Simulation summary

## beta-NbNO, (010) plane strained biaxially by +1.5%
DFT (r2SCAN) results
maximum distance from N to its first-shell neighbors: 2.239 Å
strain along the (010) plane normal: -0.952 %